DFT results

Within LAK on r²SCAN geometries, an O atom (bonded to 1 In and 2 Ga; 3.60 Å from the defect) at interstitial H (charge -1; as a hydroxyl; nearest metals Ga at 2.4 Å, Zn at 2.5 Å, Zn at 2.5 Å, Zn at 2.9 Å and Ga at 3.1 Å) in InGaZnO4 in a low-density amorphous state at 5.53 g/cm³ (remark: such values missed their lab check; a learned potential made the glass; it may ionize in a larger cell; metals trap two of the electrons, and in HSE06 such forms are almost never as stable as charge +1; includes a lasting rearrangement of the glass) is found to have a ¹⁷O C_Q of 4.74 MHz.

An O atom (bonded to 1 Ga and 2 Zn; to 2 Ga and 2 Zn without the defect; 2.00 Å from the defect) at interstitial H (charge +1; as a hydroxyl; nearest metals Zn at 2.4 Å, Zn at 2.4 Å, Zn at 2.5 Å, Ga at 2.6 Å and Ga at 2.7 Å) in amorphous oxide of Ga and Zn in the atomic ratio 1:1 was studied in r²SCAN (remark: such values missed their lab check; a learned potential made the glass; includes a lasting rearrangement of the glass; the sign means little, as η is near 1), where its ¹⁷O C_Q equals -2.89 MHz and its asymmetry ηQ of the quadrupole coupling tensor equals 0.91.

Within LAK on r²SCAN geometries, an O atom (neighbours Zn at 1.89 Å (which has 3 O), Zn at 1.99 Å (4 O), In at 2.16 Å (4 O), In at 2.28 Å (6 O); 2.69 Å from the defect) at an O vacancy (charge 0; the missing O was bonded to 2 In and 2 Zn; nearest metals Zn at 1.6 Å, In at 1.9 Å, In at 2.2 Å, Zn at 2.4 Å and In at 3.5 Å) in amorphous In-Ga-Zn-O (In:Ga:Zn = 2:1:1) (remark: such values missed their lab check; a learned potential made the glass) is found to have a ¹⁷O C_Q of 1.89 MHz and an asymmetry ηQ of the quadrupole coupling tensor of 0.59.

An O atom (bonded to 3 In and 1 Zn; to 3 In without the defect; 2.72 Å from the defect) at an O vacancy holding one H (charge -1; as H on metal; the missing O was bonded to 3 In; nearest metals In at 1.9 Å, In at 2.2 Å, In at 2.4 Å, In at 2.5 Å and Ga at 3.6 Å) in amorphous In-Ga-Zn-O (In:Ga:Zn = 5:1:6) was studied in HSE06 on r²SCAN geometries (remark: such values missed their lab check; a learned potential made the glass; it may ionize in a larger cell; metals trap two of the electrons, and in HSE06 such forms are almost never as stable as charge +1; includes a lasting rearrangement of the glass), where its ¹⁷O C_Q equals 1.96 MHz.

Within r²SCAN, an O atom (bonded to 3 In; 2.93 Å from the defect) at an O vacancy holding one H (charge +1; as H on metal; the missing O was bonded to 4 In; nearest metals In at 2.2 Å, In at 2.2 Å, In at 2.4 Å, In at 2.6 Å and In at 3.6 Å) in amorphous In2O3 (remark: such values missed their lab check; a learned potential made the glass; includes a lasting rearrangement of the glass) is found to have a ¹⁷O C_Q of 4.19 MHz and an asymmetry ηQ of the quadrupole coupling tensor of 0.39.

An O atom (bonded to 1 In and 3 Zn; 2.91 Å from the defect) at an O vacancy holding one H (charge +1; as H on metal; the missing O was bonded to 2 In and 2 Zn; nearest metals Zn at 1.9 Å, In at 2.1 Å, In at 2.3 Å, Zn at 2.9 Å and Zn at 3.5 Å) in amorphous oxide of In and Zn in the atomic ratio 1:2 was studied in LAK on r²SCAN geometries (remark: such values missed their lab check; a learned potential made the glass), where its ¹⁷O C_Q equals 2.22 MHz.

An O atom (bonded to 2 In and 1 Ga at 1.83 to 2.14 Å) in amorphous In-Ga-Zn-O (In:Ga:Zn = 10:1:1) (no defects, quench #4) was studied in HSE06 on r²SCAN geometries (remark: such values missed their lab check; a learned potential made the glass), where its ¹⁷O C_Q equals 5.54 MHz.

Within LAK on r²SCAN geometries, an O atom (bonded to 2 In and 2 Ga; to 1 In and 2 Ga without the defect; 2.70 Å from the defect) at an O vacancy holding one H (charge +1; as H on metal; the missing O was bonded to 3 In and 1 Ga; nearest metals Ga at 1.8 Å, In at 2.3 Å, In at 2.4 Å, In at 2.8 Å and In at 3.7 Å) in amorphous oxide of In and Ga in the atomic ratio 3:1 (remark: such values missed their lab check; a learned potential made the glass) is found to have a ¹⁷O C_Q of -3.84 MHz.

Within r²SCAN, an O atom (bonded to 1 In and 3 Zn at 1.90 to 2.52 Å) in amorphous In-Ga-Zn-O (In:Ga:Zn = 2:1:2) (no defects, quench #4) (remark: such values missed their lab check; a learned potential made the glass) is found to have a ¹⁷O C_Q of -2.79 MHz and an asymmetry ηQ of the quadrupole coupling tensor of 0.68.

An O atom (bonded to 2 In, 1 Ga and 1 Zn; 2.86 Å from the defect) at an O vacancy holding two H (charge +2; as one H on metal and a hydroxyl; the missing O was bonded to 1 In, 1 Ga and 2 Zn; nearest metals Ga at 1.8 Å, Zn at 2.1 Å, In at 2.5 Å, Zn at 2.9 Å and Zn at 3.5 Å) in amorphous In-Ga-Zn oxide (In:Ga:Zn = 4:2:3) was studied in r²SCAN (remark: such values missed their lab check; a learned potential made the glass; the sign means little, as η is near 1), where its ¹⁷O C_Q equals 2.92 MHz and its asymmetry ηQ of the quadrupole coupling tensor equals 0.91.

An O atom (bonded to 2 Ga; 3.11 Å from the defect) at interstitial H (charge +1; as a hydroxyl; nearest metals Ga at 2.3 Å, Ga at 2.4 Å, Zn at 2.4 Å, Ga at 2.7 Å and Ga at 2.8 Å) in amorphous oxide of Ga and Zn in the atomic ratio 5:1 was studied in LAK on r²SCAN geometries (remark: such values missed their lab check; a learned potential made the glass; the sign means little, as η is near 1), where its ¹⁷O C_Q equals -4.51 MHz.

Within HSE06 on r²SCAN geometries, an O atom (bonded to 4 In; 2.56 Å from the defect) at an O vacancy (charge 0; the missing O was bonded to 2 In and 2 Zn; nearest metals In at 1.4 Å, Zn at 1.8 Å, Zn at 2.6 Å, In at 2.6 Å and Zn at 3.1 Å) in amorphous In-Ga-Zn-O (In:Ga:Zn = 5:1:3) (remark: such values missed their lab check; a learned potential made the glass) is found to have a ¹⁷O C_Q of 4.79 MHz.

Within HSE06 on r²SCAN geometries, an O atom (bonded to 2 In and 1 Ga at 1.85 to 2.24 Å) in amorphous oxide of In and Ga in the atomic ratio 1:5 (no defects, quench #2) (remark: such values missed their lab check; a learned potential made the glass) is found to have a ¹⁷O C_Q of 4.91 MHz.

Within r²SCAN, an O atom (bonded to 3 In; to 3 In and 1 Zn without the defect; 3.46 Å from the defect) at interstitial H (charge -1; as H on metal; nearest metals In at 1.8 Å, In at 2.5 Å, In at 2.9 Å, Zn at 3.3 Å and Zn at 3.5 Å) in amorphous In-Ga-Zn-O (In:Ga:Zn = 4:1:1) (remark: such values missed their lab check; a learned potential made the glass; usually not the lowest form at this charge; includes a lasting rearrangement of the glass) is found to have a ¹⁷O C_Q of 4.78 MHz and an asymmetry ηQ of the quadrupole coupling tensor of 0.63.

Within LAK on r²SCAN geometries, an O atom (bonded to 2 In, 1 Ga and 1 Zn at 1.90 to 2.35 Å) in amorphous In-Ga-Zn-O (In:Ga:Zn = 3:1:1) (no defects, quench #2) (remark: such values missed their lab check; a learned potential made the glass) is found to have a ¹⁷O C_Q of 2.37 MHz.

Within LAK on r²SCAN geometries, an O atom (bonded to 4 Zn; 2.61 Å from the defect) at an O vacancy (charge 0; the missing O was bonded to 4 Zn; nearest metals Zn at 1.5 Å, Zn at 1.6 Å, Zn at 2.3 Å, Zn at 2.4 Å and Zn at 3.6 Å) in amorphous oxide of Ga and Zn in the atomic ratio 1:5 (remark: such values missed their lab check; a learned potential made the glass) is found to have a ¹⁷O C_Q of 1.86 MHz.